Simulation summary

Hf2Pd3In (P-3m1)
functional: DFT (PBEsol)
K0: 157 GPa

Ga8P5As3 (R3m), neutral Ga on the P site (site 2 of 5), 48 atoms per supercell, pure elements as reference
functional: HSE06 hybrid DFT
remark: doubtful: it includes the strain energy of another functional's geometry
defect formation enthalpy ΔHf: 3.1 eV